Calculated properties

formula & case & theory & result \\
\hline
gas-phase adduct of SnCl$_{2}$ with CH$_{3}$SH preceding protonolysis to Sn(CH$_{3}$S)Cl and HCl & calculated as a singlet & ωB97X-D3(BJ) & entropy at 298 K and 1 bar relative to the separated reactants -151.1 J/(mol K); total Hirshfeld charge on the first reactant's atoms -0.25 e \\
gas-phase adduct of RhF$_{6}$ with HCOOH preceding protonolysis to Rh(HCOO)F$_{5}$ and HF & 2S + 1 = 4 & ωB97X-D3(BJ) & entropy at 298 K and 1 bar relative to the separated reactants -124.9 J/(mol K); total Hirshfeld charge on the first reactant's atoms -0.39 e; net spin population on the first reactant's atoms 2.07 \\